DFT results

PBEsol predicts that Ga2InAlP4 [P3m1] (P3m1 order with 20% unlike pairs) has an energy relative to the P3m1 ordering with 40% unlike pairs of -1.563 meV per atom. PBE predicts that CuPt-ordered Ga0.5Al0.5As (+3% [0001] uniaxial strain) (remark: without LO-TO splitting) has an ω_max(Γ) of 339 1/cm. PET-MAD-S 1.6 (machine-learned potential) predicts that Sr4Cl5F3 [P-43m, No. 215] has a min. optical phonon freq. at Γ (imag. as negative) of -97.32 1/cm. GFN1-xTB (tight binding) predicts that ordered AlP0.5As0.5 [C2, No. 5] has a bulk modulus B0 of 69 GPa.